Calculated properties

Crystal & Space group & Case & Method & Remark & Result \\
\hline
Ag1 Cs1 Hf1 S1 Se2 & P2$_{1}$/m, no. 11 & - & r2SCAN+rVV10 & - & V/N 26.8 Å³ per atom \\
Ag1 Cu2 O4 & C2/m, no. 12 & - & r2SCAN meta-GGA & - & formation energy per atom -0.42 eV per atom \\
O3 Rb2 Sn2 & R$\bar{3}$m, no. 166 & (0001) facet & r2SCAN meta-GGA & - & surface formation energy 0.25 J m-2 \\
C2 Pb1 Si1 & R3m, no. 160 & - & r2SCAN meta-GGA & - & theoretical density 7.64 g/cm³; cohesive energy of the solid 4.85 eV per atom \\
As3 Cs2 & Fddd, no. 70 & - & r2SCAN meta-GGA & - & magnetic moment 0.00 μB/atom \\
As1 Ga1 Hg1 Se3 Zn2 & Pmm2, no. 25 & - & r2SCAN+rVV10 & - & formation energy per atom -0.55 eV per atom \\
Al1 Ba2 Li1 O4 & Cmc2$_{1}$, no. 36 & - & r2SCAN meta-GGA & - & V/N 15.0 Å³ per atom \\
Ni1 Pb3 Rh1 & Pnma, no. 62 & (100) facet & RPBE & - & energy of hydrogen adsorption with the revised Perdew–Burke–Ernzerhof (RPBE) functional -0.07 eV \\
Bi1 Ru4 Sc3 & Im$\bar{3}$m, no. 229 & - & r2SCAN+rVV10 & - & theoretical density 9.47 g/cm³; E$_{hull}$ (compound itself excluded from the hull) 15 meV atom⁻¹; cohesive energy of the solid 5.74 eV per atom; D(E$_{F}$) 0.36 per eV per atom \\
Bi2 Pd1 & Pnnm, no. 58 & (201) facet & r2SCAN meta-GGA & - & surface formation energy 0.64 J m-2 \\
Cu19 O10 & P2/m, no. 10 & (010) facet & r2SCAN+U+rVV10 & may be polar & surface formation energy 0.99 J m-2 \\
In2 O3 & R$\bar{3}$m, no. 166 & - & DD-r2SCANH with spin-orbit coupling & - & E$_{g}$^dir − E$_{g}$ (DD-r2SCANH) 0.00 eV \\
Sb3 Sc2 Zn1 Zr3 & P6$_{3}$/mcm, no. 193 & - & r2SCAN+rVV10 & - & theoretical density 7.04 g/cm³; E$_{hull}$ (compound itself excluded from the hull) 34 meV atom⁻¹; cohesive energy of the solid 4.89 eV per atom; D(E$_{F}$) 0.46 per eV per atom \\
C14 Li1 O10 Ta3 Ti17 & P$\bar{3}$m1, no. 164 & - & r2SCAN meta-GGA & - & V/N 10.7 Å³ per atom \\
PbIn16Se7S16 & Cm & (100) surface & r2SCAN meta-GGA & perhaps lowered by a distortion & surface formation energy 0.34 J m-2 \\
Sn1 V2 W9 & I4/mmm, no. 139 & - & r2SCAN meta-GGA & - & V/N 16.2 Å³ per atom \\
Cs5 Mo4 O16 Sb1 & P$\bar{1}$, no. 2 & - & r2SCAN meta-GGA & - & magnetic moment 0.00 μB/atom \\
spinel Li$_{2}$ZnMn$_{3}$O$_{8}$ & - & - & HSE06 hybrid DFT & - & theoretical minimum direct band gap 3.66 eV \\
Ca2IrGa3 & P63/mmc & (10-10) surface & r2SCAN meta-GGA & on (10−10), C next to Ca, H to Ca and Ga & E$_{a}$(CH$_{4}$(g) dissociative adsorption, r2SCAN) 0.92 eV; r2SCAN CH$_{4}$* dissociation barrier 1.07 eV; r²SCAN transition state energy for dissociative chemisorption of CH$_{4}$ 0.92 eV \\
Al2 Mg1 Te4 & I$\bar{4}$, no. 82 & (110) facet & r2SCAN+rVV10 & - & surface formation energy 0.57 J m-2 \\
Ca2 H6 Zn1 & P4$_{2}$/mnm, no. 136 & - & HSEsol & - & theoretical VBM–CBM gap 3.18 eV \\
N1 Si1 & Pbca, no. 61 & (100) facet & r2SCAN meta-GGA & - & surface formation energy 2.38 J m-2 \\
Al6 Mg11 O32 Ti6 & R32, no. 155 & - & HSE06 hybrid DFT & - & V/N 10.3 Å³ per atom \\
Al1 Cu1 S1 Te1 & I2$_{1}$2$_{1}$2$_{1}$, no. 24 & - & HSE06 hybrid DFT & - & theoretical VBM–CBM gap 1.85 eV \\